First-principles data

Compound, Space group, Case, Method, Remark, Ionization energy [eV], experiment
Na3HF2, C2/m, "(001) surface, 19.0 Å film", PBEsol, -, 4.58, -
orthorhombic SnTiS4, "Imma, orthorhombic", "(110) surface plane, 5.1 Å film", PBE, -, 6.05, -
HgTe, F-43m, "(110) surface, 6.9 Å film", r²SCAN, -, 5.08, HgTe (F-43m): ionisation energy = 5.5 eV (photoelectric threshold)
orthorhombic InScYN3, "Imm2, orthorhombic", "(010) surface plane, 7.0 Å film", LDA, -, 4.00, -
orthorhombic LaAsTe, "Pnma, orthorhombic", "(010) surface plane, 4.1 Å film", r²SCAN, -, 5.18, -
rhombohedral Pb4S2SeTe, "R3m, rhombohedral", "(11-20) surface plane, 11.0 Å film", BLYP, -, 4.28, -
In4TeSeS2, Pm, "sheet, 2 layers", r2SCAN+D4, doubtful, 6.09, -
monoclinic WZnO4, "P2/c, monoclinic", "(001) surface plane, 7.5 Å film", HSE06@PBE, -, 8.80, -
layered hexagonal AlN, "P63/mmc, hexagonal", "(10-10) surface plane, 11.4 Å film", PBE, -, 4.62, "AlN (P63mc): ionisation energy = 9.5 eV (air-exposed epitaxial film, unchanged after sputter and anneal, synchrotron ARUPS)"
hexagonal-diamond Ge, P63/mmc, "(10-10) surface, 13.8 Å film, hydrogen-capped", LAK, -, 4.36, -
WSe2, -, isolated sheet, PBE, -, 5.00, -
monoclinic BiSb3Te6, "Cm, monoclinic", "isolated sheet, 1 layer", PBE+D3(BJ), -, 4.29, -
fluorite CaF2, -, "(111) surface plane, 12.5 Å film", PBEsol, -, 8.10, "CaF2 (Fm-3m): ionisation energy = 11.96 eV (printed as work function, Fermi energy plus half the gap)"
alpha-SnO, -, "isolated sheet, 2 layers", PBEsol, -, 4.59, "SnO (P4/nmm): ionisation energy = 4.65 eV (film, p-type, measured in air, photoelectron spectroscopy in air)"
TiHfO4, -, "thin (100)-oriented layer, about 8 Å thick, with Se for the outermost O", r²SCAN, -, 7.34, -
InGa2PAs2, P3m1, "(11-20) surface, 4.0 Å film", PW91, -, 5.36, -